clean tungsten (110) surface, ordered monolayer of the carboxylic acid C9H18O2 (R-COOH → RCOO* + ½ H2, R = octyl), coverage 3.54 molecules nm⁻², 1 per surface cell by rev-vdW-DF2 (remark: not checked against measurements) -> work function of the uncoated surface 5.11 eV
clean copper (111) surface, ordered monolayer of the amine C4H11N (R-NH2 → RNH2*, R = butyl), coverage 5.21 molecules nm⁻², 2 per surface cell by r²SCAN+rVV10 on rev-vdW-DF2 geometries (remark: not checked against measurements) -> work function of the uncoated surface 4.95 eV
clean silver (111) surface, ordered monolayer of the thiol C10H5F17S (R-SH → RS* + ½ H2, R = 1H,1H,2H,2H-perfluorodecyl), coverage 2.78 molecules nm⁻², 1 per surface cell by BEEF-vdW on rev-vdW-DF2 geometries (remark: not checked against measurements) -> work function of the uncoated surface 4.65 eV
clean molybdenum (110) surface, ordered monolayer of the carboxylic acid C5H10O2 (R-COOH → RCOO* + ½ H2, R = butyl), coverage 3.58 molecules nm⁻², 1 per surface cell by BEEF-vdW on rev-vdW-DF2 geometries (remark: not checked against measurements) -> work function of the uncoated surface 4.79 eV
bare Co(0001), ordered monolayer of the phosphonic acid C8H19O3P (R-PO(OH)2 → RPO3* + H2, R = octyl), 3.17 molecules per nm², 1 per cell by optB88-vdW on rev-vdW-DF2 geometries (remark: not checked against measurements; noisy by about 0.05 eV) -> work function of the uncoated surface 5.23 eV
clean ruthenium (0001) surface, ordered monolayer of the carboxylic acid C9H18O2 (R-COOH → RCOO* + ½ H2, R = octyl), coverage 4.54 molecules nm⁻², 2 per surface cell by optB88-vdW on rev-vdW-DF2 geometries (remark: not checked against measurements; noisy by about 0.05 eV) -> work function of the uncoated surface 5.32 eV
pristine TiN(100), ordered monolayer of the sulfonic acid C12H26O3S (R-SO3H → RSO3* + ½ H2, R = dodecyl), coverage 4.48 molecules nm⁻², 2 per surface cell by optB88-vdW on rev-vdW-DF2 geometries (remark: not checked against measurements; noisy by about 0.05 eV) -> work function of the uncoated surface 3.18 eV
clean tantalum (110) surface, ordered monolayer of the phosphonic acid C6H7O3P (R-PO(OH)2 → RPO3H* + ½ H2, R = phenyl), coverage 5.21 molecules nm⁻², 2 per surface cell by BEEF-vdW on rev-vdW-DF2 geometries (remark: not checked against measurements) -> work function of the uncoated surface 5.01 eV
clean gold (111) surface, ordered monolayer of the thiol C6HF5S (R-SH → RS* + ½ H2, R = pentafluorophenyl), coverage 3.92 molecules nm⁻², 2 per surface cell by r²SCAN+rVV10 on rev-vdW-DF2 geometries (remark: not checked against measurements; without the herringbone reconstruction) -> work function of the uncoated surface 5.30 eV
clean rhodium (111) surface, ordered monolayer of the thiol C8H18S (R-SH → RS* + ½ H2, R = octyl), coverage 4.02 molecules nm⁻², 1 per surface cell by optB88-vdW on rev-vdW-DF2 geometries (remark: not checked against measurements; noisy by about 0.05 eV) -> work function of the uncoated surface 5.45 eV